Computed values

[HSE06 hybrid DFT] HfTi2SiC4 [#156], (11-20) surface, slab thickness = 5.0 Å: calculated E_gap = 1.20 eV
[HSE06 hybrid DFT] TaAu5 [#38], (010) surface, slab thickness = 5.6 Å: calculated E_gap = 0.00 eV